We ran r²SCAN on In2 N3 Nb2 Ti2 (P-3m1) and found that its shear modulus is 100 GPa and its Young's modulus is 253 GPa. When As5 Ba2 In5 (Pnma) is calculated with r2SCAN+rVV10, the shear modulus is 28 GPa and the Young's modulus is 71 GPa.